Relaxed structures from a DFT study of Mg at the Σ5 (310)[001] symmetric tilt grain boundary in fcc Ir

They can include metastable forms and reference structures, such as a clean host or a free molecule. Learned potentials proposed many of the starting structures, and made any amorphous part.

A periodic cell (Ir175Mg), relaxed in r2SCAN with the first 24 atoms held:
176
Lattice="7.69 6.0794 0 -7.69 6.0794 0 0 0 27.5599" pbc="T T T"
Ir -0.961 2.527 0.591
Ir 2.884 2.526 0.591
Ir -0.961 8.606 0.591
Ir 2.884 8.606 0.591
Ir -6.729 6.672 1.089
Ir -2.884 6.672 1.089
Ir 0.961 6.672 1.089
Ir 4.806 6.672 1.089
Ir -4.806 4.866 1.811
Ir -0.961 4.866 1.811
Ir 2.884 4.866 1.811
Ir -0.961 10.945 1.811
Ir -0.961 1.826 25.749
Ir -4.806 7.905 25.749
Ir -0.961 7.905 25.749
Ir 2.884 7.905 25.749
Ir -2.884 3.633 26.471
Ir 0.961 3.632 26.471
Ir -2.884 9.712 26.471
Ir 0.961 9.712 26.471
Ir -4.806 5.566 26.968
Ir -0.961 5.566 26.968
Ir 2.884 5.566 26.968
Ir 6.729 5.566 26.968
Ir -2.883 3.022 2.313
Ir 0.962 3.022 2.313
Ir -2.883 9.1 2.316
Ir 0.962 9.101 2.313
Ir -0.962 1.226 2.913
Ir -4.806 7.307 2.912
Ir -0.962 7.307 2.911
Ir 2.884 7.306 2.913
Ir -6.732 5.456 3.538
Ir -2.885 5.456 3.539
Ir 0.96 5.457 3.538
Ir 4.805 5.456 3.539
Ir -0.963 3.645 4.186
Ir 2.88 3.645 4.185
Ir -0.961 9.724 4.184
Ir 2.881 9.724 4.186
Ir 0.961 1.834 4.753
Ir -2.885 7.914 4.755
Ir 0.959 7.914 4.753
Ir 4.805 7.915 4.754
Ir -4.808 6.084 5.355
Ir -0.962 6.085 5.356
Ir 2.886 6.084 5.354
Ir 6.724 6.084 5.355
Ir -2.886 4.27 5.976
Ir 0.958 4.27 5.975
Ir 4.804 4.268 5.986
Ir 0.96 10.348 5.975
Ir -0.963 2.431 6.602
Ir 2.882 2.432 6.6
Ir -0.965 8.511 6.6
Ir 2.882 8.51 6.602
Ir -6.732 6.717 7.167
Ir -2.887 6.712 7.173
Ir 0.959 6.716 7.168
Ir 4.804 6.714 7.174
Ir -4.808 4.876 7.799
Ir -0.963 4.876 7.8
Ir 2.874 4.877 7.806
Ir -0.955 10.956 7.805
Ir -2.887 3.062 8.418
Ir 0.96 3.057 8.416
Ir 0.957 9.136 8.417
Ir -2.886 9.151 8.407
Ir -0.964 1.231 9.018
Ir -4.805 7.311 9.024
Ir -0.969 7.31 9.025
Ir 2.88 7.31 9.018
Ir -6.735 5.502 9.581
Ir -2.886 5.503 9.614
Ir 0.964 5.501 9.581
Ir 4.803 5.508 9.6
Ir -0.967 3.693 10.238
Ir 2.875 3.683 10.242
Ir -0.958 9.762 10.241
Ir 2.884 9.773 10.238
Ir -2.887 7.931 10.834
Ir 0.96 1.842 10.861
Ir 0.954 7.921 10.86
Ir 4.802 7.895 10.853
Ir -4.818 6.109 11.443
Ir -0.959 6.109 11.444
Ir 2.871 6.128 11.466
Ir 6.733 6.127 11.466
Ir -2.888 4.246 11.948
Ir 0.942 4.284 11.973
Ir 4.8 4.263 11.969
Ir 0.969 10.363 11.973
Ir -0.963 2.452 12.679
Ir 2.856 2.528 12.665
Ir 2.877 8.531 12.678
Ir -0.943 8.609 12.668
Ir -6.712 6.623 13.186
Mg -2.888 6.615 13.229
Ir 0.938 6.623 13.186
Ir 4.803 6.603 13.188
Ir 0.953 3.525 14.374
Ir -2.884 3.552 14.357
Ir -2.885 9.574 14.365
Ir 0.967 9.604 14.374
Ir -4.85 5.435 14.925
Ir -0.923 5.435 14.924
Ir 2.886 5.451 14.855
Ir 6.721 5.452 14.855
Ir 0.951 1.185 15.599
Ir -2.888 7.259 15.649
Ir 0.963 7.265 15.6
Ir 4.802 7.266 15.593
Ir -0.974 3.028 16.097
Ir 2.881 3.032 16.092
Ir -0.964 9.112 16.093
Ir 2.89 9.107 16.097
Ir -2.887 4.838 16.69
Ir 0.967 4.827 16.707
Ir 4.803 4.825 16.686
Ir 0.949 10.906 16.706
Ir -4.818 6.679 17.326
Ir -0.955 6.679 17.326
Ir 2.884 6.683 17.323
Ir 6.723 6.682 17.324
Ir -2.884 2.413 17.973
Ir 0.959 2.414 17.972
Ir -2.884 8.511 17.989
Ir 0.963 8.494 17.973
Ir -4.807 4.231 18.541
Ir -0.965 4.231 18.541
Ir 2.876 4.231 18.531
Ir -0.959 10.31 18.531
Ir -6.739 6.062 19.148
Ir -2.887 6.068 19.145
Ir 0.965 6.062 19.148
Ir 4.803 6.059 19.141
Ir -0.963 1.8 19.759
Ir -4.811 7.882 19.766
Ir -0.959 7.881 19.766
Ir 2.884 7.879 19.759
Ir -2.886 3.645 20.387
Ir 0.958 3.642 20.389
Ir -2.886 9.719 20.383
Ir 0.961 9.722 20.389
Ir -4.808 5.442 20.958
Ir -0.962 5.441 20.958
Ir 2.886 5.437 20.96
Ir 6.725 5.437 20.96
Ir 0.959 1.204 21.586
Ir -2.886 7.283 21.586
Ir 0.96 7.283 21.586
Ir 4.804 7.282 21.582
Ir -0.962 3.021 22.203
Ir 2.882 3.023 22.208
Ir -0.96 9.102 22.208
Ir 2.884 9.101 22.202
Ir -2.884 4.853 22.806
Ir 0.96 4.854 22.807
Ir 4.806 4.854 22.806
Ir 0.961 10.934 22.807
Ir -4.808 6.668 23.375
Ir -0.963 6.668 23.375
Ir 2.883 6.667 23.375
Ir 6.726 6.667 23.375
Ir -2.884 2.401 24.019
Ir 0.961 2.402 24.021
Ir -2.884 8.482 24.02
Ir 0.96 8.482 24.021
Ir -4.805 4.257 24.647
Ir -0.961 4.256 24.647
Ir 2.885 4.257 24.647
Ir -0.961 10.336 24.647
Ir -6.728 6.052 25.246
Ir -2.883 6.052 25.245
Ir 0.962 6.052 25.246
Ir 4.807 6.054 25.249

A slab (Ir175Mg), relaxed in r2SCAN with the first 24 atoms held:
176
Lattice="7.69 6.0794 0 -7.69 6.0794 0 0 0 39.18" pbc="T T F"
Ir -0.961 1.838 17.777
Ir -4.806 7.916 17.777
Ir -0.96 7.917 17.777
Ir 2.884 7.917 17.777
Ir -2.883 3.642 18.5
Ir 0.962 3.641 18.5
Ir -2.883 9.721 18.5
Ir 0.962 9.721 18.5
Ir -4.806 5.579 18.999
Ir -0.961 5.579 18.999
Ir 2.884 5.579 18.999
Ir 6.73 5.579 18.999
Ir -0.961 2.539 20.18
Ir 2.884 2.539 20.18
Ir -0.96 8.618 20.18
Ir 2.884 8.618 20.18
Ir -6.728 6.681 20.678
Ir -2.883 6.681 20.678
Ir 0.962 6.681 20.678
Ir 4.807 6.681 20.678
Ir -4.806 4.878 21.401
Ir -0.961 4.878 21.401
Ir 2.884 4.877 21.401
Ir -0.96 10.957 21.401
Ir -2.888 3.672 6.488
Ir 0.957 3.671 6.488
Ir -2.888 9.751 6.488
Ir 0.957 9.751 6.488
Ir -4.81 5.445 7.028
Ir -0.965 5.445 7.028
Ir 2.88 5.445 7.028
Ir 6.725 5.445 7.028
Ir 0.959 1.213 7.557
Ir -2.886 7.293 7.558
Ir 0.959 7.293 7.557
Ir 4.804 7.293 7.557
Ir -0.965 3.026 8.087
Ir 2.88 3.026 8.087
Ir -0.965 9.105 8.087
Ir 2.88 9.105 8.087
Ir -2.885 4.899 8.758
Ir 0.96 4.899 8.758
Ir 4.805 4.899 8.758
Ir 0.96 10.978 8.758
Ir -4.807 6.736 9.354
Ir -0.962 6.736 9.354
Ir 2.883 6.736 9.354
Ir 6.728 6.736 9.354
Ir -2.885 2.439 9.96
Ir 0.96 2.439 9.96
Ir -2.885 8.519 9.96
Ir 0.96 8.519 9.96
Ir -4.807 4.262 10.562
Ir -0.962 4.262 10.562
Ir 2.883 4.262 10.562
Ir -0.962 10.341 10.562
Ir -6.73 6.092 11.166
Ir -2.885 6.092 11.166
Ir 0.96 6.092 11.166
Ir 4.805 6.092 11.166
Ir -0.963 1.833 11.795
Ir -4.808 7.912 11.795
Ir -0.963 7.912 11.795
Ir 2.882 7.912 11.795
Ir -2.885 3.655 12.393
Ir 0.96 3.655 12.393
Ir -2.885 9.734 12.393
Ir 0.96 9.734 12.393
Ir -4.806 5.466 12.983
Ir -0.961 5.466 12.983
Ir 2.884 5.466 12.983
Ir 6.728 5.466 12.983
Ir 0.96 1.229 13.615
Ir -2.885 7.309 13.615
Ir 0.961 7.309 13.615
Ir 4.805 7.309 13.615
Ir -0.962 3.044 14.23
Ir 2.883 3.044 14.23
Ir -0.962 9.123 14.23
Ir 2.883 9.123 14.23
Ir -2.885 4.872 14.826
Ir 0.96 4.872 14.826
Ir 4.805 4.872 14.826
Ir 0.96 10.951 14.826
Ir -4.806 6.685 15.397
Ir -0.961 6.686 15.397
Ir 2.884 6.685 15.397
Ir 6.729 6.685 15.397
Ir -2.884 2.422 16.051
Ir 0.961 2.422 16.05
Ir -2.884 8.501 16.051
Ir 0.961 8.502 16.05
Ir -4.805 4.273 16.672
Ir -0.96 4.273 16.672
Ir 2.884 4.273 16.672
Ir -0.961 10.353 16.672
Ir -6.728 6.066 17.274
Ir -2.884 6.066 17.275
Ir 0.961 6.066 17.274
Ir 4.807 6.067 17.275
Ir -2.883 3.025 21.904
Ir 0.961 3.027 21.904
Ir -2.883 9.107 21.907
Ir 0.962 9.106 21.904
Ir -0.962 1.232 22.508
Ir -4.806 7.313 22.506
Ir -0.961 7.313 22.505
Ir 2.886 7.311 22.508
Ir -6.729 5.463 23.126
Ir -2.884 5.463 23.127
Ir 0.962 5.462 23.127
Ir 4.806 5.458 23.135
Ir -0.961 3.647 23.78
Ir 2.883 3.646 23.781
Ir -0.961 9.725 23.781
Ir 2.884 9.726 23.78
Ir 0.96 1.832 24.352
Ir -2.885 7.913 24.351
Ir 0.96 7.913 24.352
Ir 4.805 7.912 24.353
Ir -4.806 6.085 24.947
Ir -0.962 6.085 24.947
Ir 6.727 6.083 24.95
Ir 2.884 6.082 24.95
Ir -2.884 4.27 25.561
Ir 0.96 4.269 25.561
Ir 4.805 4.263 25.585
Ir 0.961 10.348 25.562
Ir -0.96 2.427 26.195
Ir 2.883 2.426 26.196
Ir -0.961 8.507 26.195
Ir 2.882 8.506 26.195
Ir -6.727 6.698 26.78
Ir -2.885 6.699 26.783
Ir 0.957 6.697 26.781
Ir 4.805 6.697 26.785
Ir -4.807 4.874 27.382
Ir -0.963 4.875 27.383
Ir 2.873 4.876 27.395
Ir -0.952 10.957 27.393
Ir 0.966 3.05 28.013
Ir -2.885 3.054 28.009
Ir -2.884 9.136 28.006
Ir 0.954 9.13 28.013
Ir -0.958 1.223 28.614
Ir -4.799 7.302 28.621
Ir -0.971 7.302 28.622
Ir 2.879 7.302 28.613
Ir -6.728 5.483 29.206
Ir -2.885 5.492 29.234
Ir 0.96 5.483 29.205
Ir 4.805 5.477 29.221
Ir -0.963 3.702 29.819
Ir 2.886 3.69 29.835
Ir -0.963 9.77 29.834
Ir 2.885 9.781 29.819
Ir 0.961 1.861 30.412
Ir 0.96 7.941 30.411
Ir 4.805 7.92 30.41
Ir -2.885 7.933 30.456
Ir -4.787 6.075 31.084
Ir -0.987 6.075 31.087
Ir 2.882 6.061 31.09
Ir 6.725 6.061 31.089
Ir -2.886 4.219 31.565
Ir 4.805 4.235 31.632
Ir 0.938 4.267 31.619
Ir 0.98 10.346 31.62
Ir -0.957 2.4 32.14
Ir 2.874 8.48 32.141
Ir 2.851 2.42 32.158
Ir -0.933 8.502 32.158
Ir -6.711 6.713 32.677
Ir 0.937 6.713 32.676
Ir 4.803 6.707 32.688
Mg -2.887 6.628 32.972

A slab (Ir175Mg), relaxed in r2SCAN with the first 24 atoms held:
176
Lattice="7.69 6.0794 0 -7.69 6.0794 0 0 0 39.18" pbc="T T F"
Ir -0.961 1.838 17.777
Ir -4.806 7.916 17.777
Ir -0.96 7.917 17.777
Ir 2.884 7.917 17.777
Ir -2.883 3.642 18.5
Ir 0.962 3.641 18.5
Ir -2.883 9.721 18.5
Ir 0.962 9.721 18.5
Ir -4.806 5.579 18.999
Ir -0.961 5.579 18.999
Ir 2.884 5.579 18.999
Ir 6.73 5.579 18.999
Ir -0.961 2.539 20.18
Ir 2.884 2.539 20.18
Ir -0.96 8.618 20.18
Ir 2.884 8.618 20.18
Ir -6.728 6.681 20.678
Ir -2.883 6.681 20.678
Ir 0.962 6.681 20.678
Ir 4.807 6.681 20.678
Ir -4.806 4.878 21.401
Ir -0.961 4.878 21.401
Ir 2.884 4.877 21.401
Ir -0.96 10.957 21.401
Ir -2.888 3.672 6.489
Ir 0.957 3.672 6.489
Ir -2.888 9.752 6.489
Ir 0.957 9.752 6.489
Ir -4.81 5.446 7.028
Ir -0.965 5.446 7.028
Ir 2.88 5.446 7.028
Ir 6.725 5.446 7.028
Ir 0.959 1.214 7.558
Ir -2.886 7.293 7.558
Ir 0.959 7.293 7.558
Ir 4.804 7.294 7.558
Ir -0.965 3.026 8.087
Ir 2.88 3.026 8.087
Ir -0.965 9.106 8.087
Ir 2.88 9.106 8.087
Ir -2.885 4.9 8.759
Ir 0.96 4.9 8.759
Ir 4.805 4.9 8.759
Ir 0.96 10.979 8.759
Ir -4.807 6.737 9.354
Ir -0.962 6.737 9.354
Ir 2.883 6.737 9.354
Ir 6.728 6.737 9.354
Ir -2.885 2.44 9.96
Ir 0.96 2.44 9.96
Ir -2.885 8.52 9.96
Ir 0.96 8.52 9.96
Ir -4.807 4.262 10.562
Ir -0.962 4.262 10.562
Ir 2.883 4.263 10.562
Ir -0.962 10.342 10.562
Ir -6.73 6.092 11.166
Ir -2.885 6.092 11.166
Ir 0.96 6.092 11.166
Ir 4.805 6.092 11.166
Ir -0.963 1.833 11.795
Ir -4.808 7.913 11.795
Ir -0.963 7.913 11.795
Ir 2.882 7.913 11.795
Ir -2.885 3.655 12.393
Ir 0.96 3.655 12.393
Ir -2.885 9.735 12.393
Ir 0.96 9.735 12.393
Ir -4.806 5.466 12.983
Ir -0.961 5.466 12.983
Ir 2.884 5.466 12.983
Ir 6.728 5.466 12.983
Ir 0.96 1.23 13.615
Ir -2.885 7.309 13.615
Ir 0.96 7.309 13.615
Ir 4.805 7.309 13.615
Ir -0.962 3.045 14.23
Ir 2.883 3.045 14.23
Ir -0.962 9.124 14.23
Ir 2.883 9.124 14.23
Ir -2.885 4.872 14.826
Ir 0.96 4.872 14.826
Ir 4.805 4.872 14.826
Ir 0.96 10.952 14.826
Ir -4.806 6.686 15.397
Ir -0.961 6.686 15.397
Ir 2.884 6.686 15.397
Ir 6.729 6.686 15.397
Ir -2.884 2.422 16.051
Ir 0.961 2.422 16.05
Ir -2.884 8.502 16.051
Ir 0.961 8.502 16.05
Ir -4.806 4.273 16.671
Ir -0.961 4.273 16.672
Ir 2.885 4.273 16.672
Ir -0.961 10.353 16.672
Ir -6.728 6.066 17.274
Ir -2.884 6.066 17.274
Ir 0.961 6.066 17.274
Ir 4.806 6.066 17.275
Ir -2.883 3.027 21.904
Ir 0.961 3.027 21.904
Ir -2.883 9.109 21.903
Ir 0.961 9.108 21.904
Ir -0.96 1.231 22.514
Ir -4.805 7.315 22.506
Ir -0.96 7.314 22.506
Ir 2.884 7.314 22.505
Ir -6.727 5.462 23.128
Ir -2.883 5.466 23.125
Ir 0.96 5.465 23.126
Ir 4.803 5.462 23.128
Ir -0.962 3.648 23.78
Ir 2.883 3.647 23.779
Ir -0.962 9.729 23.782
Ir 2.884 9.727 23.779
Ir 0.96 1.833 24.352
Ir -2.883 7.916 24.353
Ir 0.959 7.916 24.353
Ir 4.806 7.913 24.352
Ir -4.805 6.085 24.946
Ir -0.961 6.087 24.949
Ir 2.88 6.085 24.947
Ir 6.728 6.083 24.962
Ir -2.885 4.272 25.561
Ir 0.961 4.272 25.561
Ir 4.804 4.271 25.565
Ir 0.962 10.351 25.564
Ir -0.961 2.427 26.191
Ir 2.889 2.431 26.189
Ir -0.962 8.507 26.204
Ir 2.878 8.511 26.189
Ir -6.717 6.703 26.792
Ir -2.881 6.699 26.787
Ir 0.957 6.699 26.787
Ir 4.792 6.703 26.792
Ir -4.807 4.871 27.381
Ir -0.962 4.877 27.382
Ir 2.882 4.87 27.381
Ir -0.963 10.956 27.383
Ir -2.884 3.059 28.004
Ir 0.958 3.058 28.003
Ir -2.877 9.133 28.022
Ir 0.95 9.132 28.021
Ir -0.963 1.224 28.617
Ir -4.805 7.31 28.598
Ir 2.881 7.31 28.598
Ir -0.963 7.309 28.65
Ir -6.726 5.48 29.21
Ir -2.878 5.487 29.22
Ir 0.954 5.486 29.22
Ir 4.802 5.48 29.211
Ir -0.962 3.693 29.818
Ir 2.881 3.697 29.813
Ir 2.884 9.777 29.813
Ir -0.963 9.752 29.857
Ir 0.957 1.855 30.401
Ir 4.809 7.934 30.401
Ir -2.876 7.939 30.458
Ir 0.949 7.941 30.458
Ir -4.804 6.089 31.049
Ir 2.874 6.09 31.048
Ir 6.725 6.031 31.116
Ir -0.963 6.062 31.097
Ir -2.88 4.237 31.615
Ir 0.952 4.237 31.614
Ir 4.745 4.29 31.602
Ir 1.018 10.371 31.602
Ir -0.965 2.396 32.139
Ir 2.878 2.405 32.143
Ir 2.884 8.486 32.142
Mg -0.964 8.656 32.534
Ir -2.919 6.648 32.685
Ir 0.992 6.649 32.686
Ir -6.71 6.729 32.686
Ir 4.78 6.73 32.687

A slab (Ir175Mg), relaxed in r2SCAN with the first 24 atoms held:
176
Lattice="7.69 6.0794 0 -7.69 6.0794 0 0 0 39.18" pbc="T T F"
Ir -0.961 1.838 17.777
Ir -4.806 7.916 17.777
Ir -0.96 7.917 17.777
Ir 2.884 7.917 17.777
Ir -2.883 3.642 18.5
Ir 0.962 3.641 18.5
Ir -2.883 9.721 18.5
Ir 0.962 9.721 18.5
Ir -4.806 5.579 18.999
Ir -0.961 5.579 18.999
Ir 2.884 5.579 18.999
Ir 6.73 5.579 18.999
Ir -0.961 2.539 20.18
Ir 2.884 2.539 20.18
Ir -0.96 8.618 20.18
Ir 2.884 8.618 20.18
Ir -6.728 6.681 20.678
Ir -2.883 6.681 20.678
Ir 0.962 6.681 20.678
Ir 4.807 6.681 20.678
Ir -4.806 4.878 21.401
Ir -0.961 4.878 21.401
Ir 2.884 4.877 21.401
Ir -0.96 10.957 21.401
Mg -0.965 7.808 5.661
Ir -2.893 3.656 6.488
Ir 0.963 3.655 6.489
Ir -2.871 9.752 6.464
Ir 0.943 9.75 6.465
Ir -4.82 5.438 7.025
Ir -0.964 5.435 7.019
Ir 2.891 5.438 7.025
Ir 6.726 5.463 7.033
Ir -2.901 7.287 7.543
Ir 0.975 7.287 7.542
Ir 0.96 1.215 7.557
Ir 4.803 7.295 7.558
Ir -0.964 3.013 8.09
Ir 2.894 3.028 8.077
Ir -0.964 9.142 8.132
Ir 2.867 9.107 8.078
Ir -2.89 4.901 8.751
Ir 0.965 4.901 8.751
Ir 4.803 4.905 8.767
Ir 0.962 10.984 8.766
Ir -4.812 6.736 9.357
Ir -0.962 6.731 9.351
Ir 2.887 6.736 9.357
Ir 6.728 6.728 9.354
Ir -2.884 2.441 9.961
Ir 0.96 2.441 9.961
Ir -2.881 8.519 9.962
Ir 0.957 8.519 9.962
Ir -4.81 4.259 10.562
Ir -0.962 4.262 10.555
Ir 2.886 4.259 10.562
Ir -0.963 10.347 10.573
Ir -6.732 6.095 11.174
Ir -2.885 6.093 11.162
Ir 0.96 6.093 11.163
Ir 4.808 6.095 11.173
Ir -0.963 1.838 11.797
Ir -4.808 7.912 11.795
Ir -0.963 7.912 11.797
Ir 2.882 7.912 11.795
Ir -2.885 3.656 12.391
Ir 0.961 3.656 12.391
Ir -2.886 9.734 12.398
Ir 0.962 9.734 12.398
Ir -4.805 5.466 12.982
Ir -0.962 5.465 12.981
Ir 2.882 5.466 12.982
Ir 6.729 5.466 12.988
Ir 0.958 1.228 13.611
Ir -2.885 7.308 13.615
Ir 0.961 7.308 13.615
Ir 4.808 7.307 13.611
Ir -0.962 3.046 14.234
Ir 2.881 3.043 14.23
Ir -0.962 9.123 14.231
Ir 2.885 9.123 14.229
Ir -2.884 4.872 14.826
Ir 0.96 4.872 14.826
Ir 4.805 4.871 14.827
Ir 0.96 10.951 14.826
Ir -4.807 6.685 15.397
Ir -0.961 6.685 15.397
Ir 2.885 6.685 15.397
Ir 6.729 6.687 15.4
Ir -2.885 2.422 16.051
Ir 0.962 2.421 16.05
Ir -2.885 8.501 16.051
Ir 0.962 8.501 16.051
Ir -4.805 4.273 16.672
Ir -0.96 4.272 16.672
Ir 2.884 4.273 16.672
Ir -0.961 10.352 16.673
Ir -6.729 6.066 17.274
Ir -2.884 6.065 17.275
Ir 0.962 6.066 17.274
Ir 4.807 6.066 17.274
Ir -2.883 3.025 21.903
Ir 0.961 3.026 21.904
Ir -2.883 9.107 21.903
Ir 0.961 9.107 21.903
Ir -0.96 1.229 22.513
Ir -4.806 7.314 22.505
Ir -0.96 7.313 22.505
Ir 2.884 7.313 22.505
Ir -6.726 5.46 23.128
Ir -2.883 5.463 23.125
Ir 0.96 5.463 23.125
Ir 4.803 5.46 23.129
Ir -0.962 3.644 23.779
Ir 2.884 3.645 23.78
Ir -0.962 9.727 23.781
Ir 2.883 9.724 23.781
Ir 0.961 1.831 24.35
Ir 4.804 7.91 24.349
Ir -2.883 7.912 24.352
Ir 0.959 7.912 24.352
Ir -4.803 6.082 24.944
Ir -0.962 6.084 24.948
Ir 2.879 6.082 24.945
Ir 6.728 6.081 24.964
Ir -2.883 4.268 25.559
Ir 0.959 4.269 25.559
Ir 4.804 4.269 25.564
Ir 0.962 10.349 25.563
Ir -0.961 2.424 26.185
Ir 2.888 2.426 26.19
Ir -0.962 8.502 26.202
Ir 2.879 8.506 26.191
Ir -6.717 6.699 26.797
Ir -2.88 6.695 26.786
Ir 0.956 6.695 26.786
Ir 4.793 6.698 26.796
Ir -4.805 4.869 27.38
Ir -0.963 4.872 27.381
Ir 2.88 4.868 27.379
Ir -0.961 10.946 27.377
Ir -2.887 3.057 28.005
Ir 0.962 3.056 28.004
Ir -2.878 9.128 28.017
Ir 0.952 9.127 28.018
Ir -0.963 1.223 28.608
Ir -4.803 7.303 28.603
Ir -0.963 7.306 28.649
Ir 2.879 7.303 28.602
Ir -6.728 5.472 29.204
Ir -2.877 5.485 29.22
Ir 0.954 5.485 29.22
Ir 4.803 5.472 29.207
Ir -0.962 3.69 29.815
Ir 2.877 3.687 29.804
Ir 2.888 9.768 29.804
Ir -0.963 9.743 29.866
Ir 0.945 1.847 30.394
Ir 4.821 7.927 30.392
Ir -2.849 7.945 30.469
Ir 0.923 7.945 30.469
Ir 6.725 6.024 31.101
Ir -4.817 6.065 31.072
Ir -0.962 6.085 31.096
Ir 2.887 6.068 31.07
Ir -2.879 4.229 31.616
Ir 0.952 4.228 31.615
Ir 4.746 4.277 31.579
Ir 1.016 10.357 31.578
Ir -0.965 2.392 32.136
Ir 2.885 2.397 32.124
Ir 2.878 8.478 32.123
Ir -2.93 6.639 32.647
Ir 1.004 6.64 32.65
Ir -6.721 6.726 32.684
Ir 4.791 6.727 32.683

A slab (Ir176Mg), relaxed in r2SCAN with the first 24 atoms held:
177
Lattice="7.69 6.0794 0 -7.69 6.0794 0 0 0 39.18" pbc="T T F"
Ir -0.961 1.838 17.777
Ir -4.806 7.916 17.777
Ir -0.96 7.917 17.777
Ir 2.884 7.917 17.777
Ir -2.883 3.642 18.5
Ir 0.962 3.641 18.5
Ir -2.883 9.721 18.5
Ir 0.962 9.721 18.5
Ir -4.806 5.579 18.999
Ir -0.961 5.579 18.999
Ir 2.884 5.579 18.999
Ir 6.73 5.579 18.999
Ir -0.961 2.539 20.18
Ir 2.884 2.539 20.18
Ir -0.96 8.618 20.18
Ir 2.884 8.618 20.18
Ir -6.728 6.681 20.678
Ir -2.883 6.681 20.678
Ir 0.962 6.681 20.678
Ir 4.807 6.681 20.678
Ir -4.806 4.878 21.401
Ir -0.961 4.878 21.401
Ir 2.884 4.877 21.401
Ir -0.96 10.957 21.401
Ir -2.888 3.672 6.49
Ir 0.957 3.672 6.49
Ir -2.888 9.752 6.49
Ir 0.957 9.751 6.49
Ir -4.81 5.445 7.029
Ir -0.965 5.445 7.029
Ir 2.88 5.445 7.029
Ir 6.725 5.445 7.029
Ir 0.959 1.214 7.559
Ir -2.886 7.293 7.559
Ir 0.959 7.293 7.559
Ir 4.804 7.293 7.559
Ir -0.965 3.026 8.088
Ir 2.88 3.026 8.088
Ir -0.965 9.106 8.088
Ir 2.88 9.106 8.088
Ir -2.885 4.899 8.759
Ir 0.96 4.899 8.759
Ir 4.805 4.899 8.759
Ir 0.96 10.979 8.759
Ir -4.807 6.736 9.355
Ir -0.962 6.736 9.355
Ir 2.883 6.736 9.355
Ir 6.728 6.736 9.355
Ir -2.885 2.44 9.96
Ir 0.96 2.439 9.961
Ir -2.885 8.519 9.961
Ir 0.96 8.519 9.96
Ir -4.807 4.262 10.563
Ir -0.962 4.262 10.563
Ir 2.883 4.262 10.563
Ir -0.962 10.341 10.563
Ir -6.73 6.092 11.166
Ir -2.885 6.092 11.166
Ir 0.96 6.092 11.166
Ir 4.805 6.092 11.166
Ir -0.963 1.833 11.796
Ir -4.808 7.913 11.796
Ir -0.963 7.913 11.796
Ir 2.882 7.912 11.796
Ir -2.885 3.655 12.393
Ir 0.96 3.655 12.393
Ir -2.885 9.735 12.393
Ir 0.96 9.735 12.393
Ir -4.806 5.466 12.983
Ir -0.961 5.466 12.983
Ir 2.884 5.466 12.983
Ir 6.728 5.466 12.983
Ir 0.96 1.23 13.616
Ir -2.885 7.309 13.616
Ir 0.96 7.309 13.616
Ir 4.805 7.309 13.616
Ir -0.962 3.044 14.23
Ir 2.883 3.044 14.23
Ir -0.962 9.123 14.23
Ir 2.883 9.123 14.23
Ir -2.885 4.872 14.826
Ir 0.96 4.872 14.827
Ir 4.805 4.872 14.826
Ir 0.96 10.951 14.826
Ir -4.806 6.686 15.398
Ir -0.961 6.686 15.398
Ir 2.884 6.686 15.398
Ir 6.729 6.686 15.398
Ir -2.884 2.422 16.051
Ir 0.961 2.422 16.051
Ir -2.884 8.502 16.051
Ir 0.961 8.502 16.051
Ir -4.805 4.273 16.672
Ir -0.961 4.273 16.672
Ir 2.884 4.273 16.672
Ir -0.961 10.352 16.672
Ir -6.729 6.066 17.274
Ir -2.884 6.066 17.275
Ir 0.961 6.066 17.275
Ir 4.806 6.066 17.275
Ir -2.884 3.027 21.904
Ir 0.961 3.026 21.904
Ir -2.883 9.106 21.904
Ir 0.962 9.105 21.904
Ir -0.961 1.233 22.506
Ir -4.806 7.313 22.506
Ir -0.96 7.312 22.507
Ir 2.884 7.312 22.507
Ir -6.729 5.462 23.128
Ir -2.885 5.462 23.127
Ir 0.961 5.461 23.127
Ir 4.807 5.462 23.126
Ir -0.962 3.646 23.781
Ir 2.884 3.646 23.781
Ir -0.961 9.726 23.78
Ir 2.883 9.726 23.78
Ir 0.96 1.832 24.354
Ir -2.885 7.912 24.352
Ir 0.96 7.912 24.353
Ir 4.806 7.912 24.352
Ir -4.808 6.083 24.948
Ir -0.963 6.083 24.946
Ir 2.884 6.084 24.946
Ir 6.729 6.083 24.948
Ir -2.885 4.268 25.563
Ir 0.96 4.267 25.566
Ir 4.806 4.268 25.563
Ir 0.96 10.348 25.564
Ir -0.96 2.426 26.197
Ir 2.882 2.426 26.197
Ir -0.963 8.506 26.192
Ir 2.886 8.506 26.193
Ir -6.73 6.695 26.788
Ir -2.887 6.694 26.785
Ir 0.961 6.697 26.779
Ir 4.807 6.694 26.785
Ir -4.808 4.874 27.383
Ir -0.963 4.872 27.377
Ir 2.883 4.872 27.376
Ir -0.963 10.954 27.383
Ir -2.883 3.051 28.012
Ir 0.96 3.051 28.021
Ir -2.887 9.13 28.011
Ir 0.96 9.136 28.009
Ir -0.964 1.222 28.623
Ir -4.805 7.302 28.623
Ir -0.958 7.3 28.608
Ir 2.879 7.3 28.607
Ir -6.729 5.482 29.222
Ir -2.879 5.476 29.215
Ir 0.961 5.481 29.202
Ir 4.801 5.477 29.215
Ir -0.959 3.693 29.832
Ir 2.879 3.694 29.832
Ir -0.962 9.775 29.821
Ir 2.882 9.775 29.821
Ir 0.96 1.861 30.437
Ir -2.871 7.938 30.413
Ir 0.96 7.935 30.405
Ir 4.791 7.937 30.414
Ir -4.804 6.064 31.099
Ir -0.965 6.072 31.085
Ir 2.882 6.073 31.085
Ir 6.722 6.064 31.099
Ir -2.893 4.255 31.619
Ir 0.96 4.279 31.636
Ir 4.812 4.255 31.62
Ir 0.958 10.319 31.617
Ir -0.959 8.483 32.146
Ir 2.875 8.483 32.146
Ir -0.983 2.402 32.16
Ir 2.901 2.402 32.161
Ir -6.731 6.668 32.7
Ir -2.872 6.7 32.692
Ir 0.958 6.713 32.693
Ir 4.788 6.701 32.692
Mg 0.958 2.984 33.92
